BaMoSbO<sub>6</sub> (11-20) (space group P312), slab thickness = 5.4 Å by r2SCAN+D3(BJ)-ATM -> γ<sub>surf</sub> 0.7 J/m²
MoCo5 (space group P-62m) by PBEsol (remark: without LO-TO splitting) -> highest optical phonon frequency at Γ 299 cm-1
Cd2SnPbP3Sb (space group P1) by PET-MAD-S 1.6 (machine-learned potential) -> bulk modulus B<sub>0</sub> 53 GPa
Au<sub>7</sub>CuAl<sub>2</sub> intermetallic (space group I4/mmm), neutral missing Al atom, 30-atom supercell, elemental reference states by r2SCAN -> ΔE<sub>f</sub> 1.5 eV
Mg2C3 (space group C2/m), (100) surface, 14.0 Å film by PBEsol -> electron affinity χ 3.3 eV
Ge<sub>11</sub>C (space group C2), Ga dopant on a Ge site (site 6 of 6), sublattice concentration 1/22 by PBEsol -> energy of substitution 0.0 eV
K2PdTe2 (space group Cmc21) by HSE06 -> mean atomic volume 34 Å³/atom
A-site-ordered perovskite SrFe<sub>4</sub>Cu<sub>3</sub>O<sub>12</sub>, Ag dopant on a Cu site, sublattice concentration 1/6 by PBEsol -> N(E) within ~0.4 eV of E<sub>F</sub> 0.505 states/eV per atom, spin polarisation near the Fermi level -19.64 %, total magnetic moment per cell 20.11 Bohr magnetons, highest spin moment of any atom 2.208 Bohr magnetons